Simulation summary

Formula & Symmetry & Case & Method & Result \\
\hline
CaZrNi2As2 & P-3m1 & - & r2SCAN, at 300 K with vibrations & mean atomic volume at T = 300 K (r²SCAN, lattice vibrations included) 17.70 Å³/atom \\
PtGeSb & No. 61 & - & r2SCAN & net magnetization 0.00 μB/atom \\
HfZr$_9$In$_2$ & No. 123 & - & r2SCAN+rVV10 & net magnetization 0.00 μB/atom \\
Hf$_2$(CN$_2$)N$_2$ & No. 164 & gap: HSE06, wavelength: 589, thickness: 500 & r2SCAN with independent particles and HSE06's gap, at 589 nm & refractive index n at 589 nm (below the direct band gap) 2.47; birefringence Δn at 589 nm for a photon energy below the direct gap 0.386 \\